According to PBEsol, MgBe3S2Te2 in Amm2 has an E_form of -0.68 eV/atom.
According to MS2, ordered Cs0.5Na0.5HI2 in I422 (remark: doubtful: it includes the strain energy of another functional's geometry) has an E_form of -0.76 eV/atom.
At the HSE06 level, AgGaSiSe4 in I-4 shows an E_form of -0.55 eV/atom.
At the r2SCAN+SOC level, the Sr-Pd-In compound Sr2PdIn3 in Cm shows an E_form of -0.66 eV/atom.
At the r2SCAN level, the Ca-Ti-Pd compound CaTiPd2 in P4/mmm shows an E_form of -0.60 eV/atom.
At the HSE06 level, B6NP5 in P3m1 shows an E_form of -0.37 eV/atom.
According to vdW-DF, Sr3WO6 (tristrontium tungstate) in C2/m has an E_form of -3.15 eV/atom.
According to r2SCAN+rVV10, ordered Hf0.5Zr1.5Ni in P4mm has an E_form of -0.25 eV/atom.
At the PBEsol level, the Zr-Ti-Ga compound Zr2TiGa in P4/mmm shows an E_form of -0.35 eV/atom.
At the mBEEF level, the Mg-Y-Pt-Al compound MgYPt2Al2 in P-3m1 shows an E_form of -1.12 eV/atom.
According to r2SCAN, K2YO6Br in Fm-3m has an E_form of -1.39 eV/atom.
According to r2SCAN, the Hf-Zr-Ga compound Hf2Zr3Ga in P4/mmm has an E_form of -0.16 eV/atom.